Relaxed structures from a DFT study of a free-standing (101) film of 6 cation layers cut from rutile (P42/mnm) TiO2; 2×1 cell, with 2 × (O replaced by NH) on each face per 50 Å² cell

They can include metastable forms, forms that only their symmetry keeps from distorting, and reference structures, such as a clean host or a free molecule. Many lattices were held, and may come from another functional. Learned potentials proposed many of the starting structures, and made any amorphous part.

A film (4 H, 4 N, 44 O and 24 Ti atoms), relaxed in r2SCAN+rVV10:
76
Lattice="9.1678 0 0 0 5.4515 0 0 0 31.2" pbc="T T F"
H 1.314 4.015 6.994
O 0.538 1.369 8.037
H 2.5 3.457 7.958
N 1.621 3.979 7.964
O 3.38 1.221 8.621
O 7.918 3.92 8.592
Ti 1.681 0.408 9.037
Ti 0.285 2.872 9.134
Ti 4.422 1.618 10.004
Ti 6.944 4.37 9.988
O 6.016 0.736 10.067
O 5.375 3.45 10.074
O 0.996 4.374 10.319
N 1.19 1.666 10.39
O 3.477 0.151 11.049
O 7.993 2.892 10.96
O 3.492 2.665 11.341
O 7.945 5.395 11.312
Ti 2.142 1.337 11.932
Ti 0.141 4.053 11.925
Ti 6.976 1.377 11.962
Ti 4.437 4.127 11.954
O 5.541 0.276 12.7
O 5.943 3.006 12.688
O 0.972 0.139 12.808
O 1.301 2.904 12.818
O 7.839 1.505 13.571
O 3.629 4.237 13.591
O 3.223 1.487 13.746
O 8.239 4.211 13.697
Ti 4.62 0.335 14.389
Ti 6.829 3.123 14.365
Ti 9.148 0.225 14.477
Ti 2.264 2.885 14.518
O 0.891 1.801 15.236
O 5.543 1.808 15.202
O 1.35 4.532 15.244
O 5.95 4.539 15.196
O 3.692 0.342 16.142
O 3.225 3.075 16.147
O 8.204 0.347 16.163
O 7.801 3.068 16.166
Ti 4.621 1.917 16.89
Ti 2.315 4.7 16.865
Ti 9.107 1.818 16.994
Ti 6.924 4.496 16.999
O 1.362 0.668 17.657
O 5.504 3.396 17.659
O 5.916 0.656 17.787
O 0.953 3.369 17.788
O 3.6 1.989 18.564
O 3.27 4.719 18.58
O 8.211 1.884 18.666
O 7.821 4.609 18.656
Ti 2.409 0.817 19.422
Ti 6.754 0.756 19.432
Ti 0.127 3.48 19.421
Ti 4.448 3.537 19.426
O 5.791 2.21 20.044
O 1.071 4.94 20.048
O 1.109 2.001 20.326
O 5.755 4.724 20.32
O 3.284 0.499 21.001
O 3.576 3.221 21
O 7.701 1.413 21.277
O 8.326 4.144 21.279
Ti 0.122 0.533 21.384
Ti 6.741 3.262 21.379
Ti 4.116 4.685 22.349
Ti 2.746 1.956 22.351
O 1.103 1.037 22.758
O 5.76 3.765 22.753
N 4.013 0.898 23.309
N 2.849 3.625 23.306
H 4.402 1.175 24.206
H 2.462 3.902 24.204

A film (4 H, 4 N, 44 O and 24 Ti atoms), relaxed in r2SCAN+rVV10:
76
Lattice="9.1678 0 0 0 5.4515 0 0 0 29.8" pbc="T T F"
H 7.41 3.216 7.001
H 8.58 4.36 7.046
N 7.992 3.767 7.627
O 3.707 0.9 7.919
O 3.068 3.628 7.929
O 8.179 1.028 7.985
Ti 4.269 2.518 8.737
Ti 9.081 2.329 8.804
Ti 2.6 5.218 8.763
Ti 6.978 5.217 8.88
N 5.49 3.99 9.275
O 1.45 1.341 9.358
O 5.96 1.282 9.438
O 0.866 4.107 9.421
O 8.243 2.561 10.398
O 3.658 2.611 10.455
O 3.237 5.327 10.47
O 7.758 5.282 10.496
Ti 4.766 4.159 11.001
Ti 0.131 4.15 11.087
Ti 2.227 1.426 11.229
Ti 6.731 1.473 11.181
O 0.886 0.241 11.907
O 5.474 0.256 11.949
O 1.387 2.957 11.923
O 5.992 2.989 11.94
O 3.169 1.435 12.882
O 7.761 1.445 12.884
O 3.686 4.16 12.912
O 8.281 4.163 12.914
Ti 4.539 0.18 13.654
Ti 9.07 0.237 13.654
Ti 2.379 3.016 13.706
Ti 6.959 2.988 13.732
O 0.895 1.824 14.399
O 5.476 1.831 14.405
O 1.39 4.554 14.413
O 5.975 4.55 14.418
O 3.681 0.322 15.39
O 8.264 0.326 15.378
O 3.179 3.049 15.395
O 7.772 3.046 15.403
Ti 4.652 1.848 16.081
Ti 0.1 1.898 16.084
Ti 2.202 4.65 16.131
Ti 6.819 4.692 16.158
O 1.402 0.712 16.89
O 5.976 0.718 16.889
O 0.887 3.434 16.913
O 5.457 3.441 16.914
O 7.767 4.624 17.85
O 3.677 1.918 17.877
O 8.287 1.889 17.864
O 3.178 4.635 17.891
Ti 4.518 3.449 18.562
Ti 9.022 3.409 18.625
Ti 2.424 0.723 18.716
Ti 7.054 0.72 18.799
O 5.947 2.264 19.346
O 0.882 5.045 19.306
O 5.531 4.997 19.329
O 1.368 2.315 19.402
O 3.157 0.77 20.381
O 3.739 3.537 20.442
O 8.251 3.594 20.359
N 7.778 0.885 20.529
Ti 0.1 5.114 20.922
Ti 2.202 2.551 20.996
Ti 4.89 5.104 21.035
Ti 6.554 2.355 21.065
O 1.298 3.85 21.818
O 5.354 1.244 21.871
O 5.996 3.973 21.884
N 1.113 1.111 22.173
H 1.703 0.519 22.755
H 0.532 1.663 22.799

A film (4 H, 4 N, 44 O and 24 Ti atoms), relaxed in r2SCAN+rVV10:
76
Lattice="9.1678 0 0 0 5.4515 0 0 0 29.9" pbc="T T F"
H 2.824 3.215 6.976
H 3.994 4.359 7.018
N 3.406 3.768 7.601
O 8.288 0.907 7.892
O 7.655 3.636 7.901
O 3.598 1.029 7.96
Ti 8.851 2.523 8.71
Ti 7.183 5.224 8.739
Ti 4.497 2.332 8.779
Ti 2.395 5.217 8.853
O 6.034 1.345 9.335
N 0.907 3.994 9.252
O 1.378 1.286 9.409
O 5.45 4.111 9.392
O 3.66 2.566 10.372
O 8.241 2.615 10.429
O 7.821 5.331 10.445
O 3.175 5.287 10.469
Ti 0.181 4.161 10.978
Ti 2.147 1.477 11.147
Ti 4.717 4.158 11.06
Ti 6.81 1.432 11.209
O 5.471 0.245 11.885
O 0.891 0.26 11.921
O 1.408 2.99 11.917
O 5.972 2.963 11.897
O 3.177 1.444 12.858
O 7.755 1.443 12.858
O 3.697 4.164 12.883
O 8.272 4.168 12.894
Ti 4.488 0.222 13.639
Ti 9.118 0.199 13.621
Ti 2.382 2.969 13.701
Ti 6.954 3.031 13.69
O 0.896 1.837 14.388
O 5.478 1.826 14.37
O 1.395 4.559 14.391
O 5.972 4.555 14.39
O 3.681 0.332 15.359
O 8.265 0.327 15.36
O 7.759 3.043 15.376
O 3.193 3.062 15.373
Ti 0.067 1.882 16.072
Ti 4.691 1.873 16.055
Ti 2.201 4.656 16.11
Ti 6.822 4.692 16.118
O 1.403 0.717 16.872
O 5.977 0.714 16.866
O 0.883 3.441 16.874
O 5.465 3.439 16.905
O 3.685 1.908 17.821
O 7.784 4.636 17.827
O 8.284 1.911 17.866
O 3.177 4.634 17.86
Ti 4.474 3.426 18.548
Ti 9.061 3.443 18.59
Ti 2.437 0.733 18.695
Ti 7.041 0.691 18.776
O 1.393 2.343 19.325
O 5.522 4.958 19.286
O 0.922 5.077 19.325
O 5.929 2.253 19.361
O 3.265 0.839 20.325
O 8.258 3.552 20.328
O 3.689 3.564 20.419
N 7.707 0.816 20.513
Ti 6.786 2.477 20.93
Ti 2.056 2.512 21.011
Ti 4.814 5.041 20.955
Ti 0.222 5.241 20.999
O 1.083 1.153 21.821
O 1.251 3.876 21.833
O 5.933 3.949 21.844
N 5.441 1.221 22.147
H 4.772 1.869 22.554
H 5.956 0.81 22.924
